Calculated properties

Crystal, Space group, Theory, ΔE from this crystal to the lowest-energy alternative found by structure search [meV per atom]
ZnPbP8, P4/nmm, "a search for other structures (r2SCAN, from learned potentials' guesses)", 33